Simulation summary

Q: What does ωB97M-V//ωB97X-D3(BJ) give for gaseous Ge(vinyl)3 (name: trivinylgermanium)?
A: The Ge-centred 4p character of the orbital holding the additional electron in the structurally relaxed anion is 54 %, the C-centred 2p character of the orbital holding the additional electron in the structurally relaxed anion is 20 %, the Ge-centred 4s character of the orbital holding the additional electron in the structurally relaxed anion is 18 %, the H-centred 1s character of the orbital holding the additional electron in the structurally relaxed anion is 4 % and the root-mean-square (RMS) radius of the orbital occupied by the extra electron in the geometry-optimized anion is 2.1 Å.

Task: estimate the ωB97M-V//ωB97X-D3(BJ) result for gaseous GeMe2Br (name: bromodimethylgermanium).
Answer: Ge-centred 4p character of the orbital holding the additional electron in the structurally relaxed anion 45 %, Ge-centred 4s character of the orbital holding the additional electron in the structurally relaxed anion 21 %, C-centred 2p character of the orbital holding the additional electron in the structurally relaxed anion 13 %, Br-centred 4p character of the orbital holding the additional electron in the structurally relaxed anion 10 %, H-centred 1s character of the orbital holding the additional electron in the structurally relaxed anion 5 % and root-mean-square (RMS) radius of the orbital occupied by the extra electron in the geometry-optimized anion 2.0 Å